Simulation summary

Task: estimate the r²SCAN+rVV10 result for atomic H adsorbed on AlN(10-10), with one F on each top Al and one H on each top N (coverage 1.08 per nm²).
Answer: nearest nonbonded approach of adsorbate H to surface H 2.37 angstrom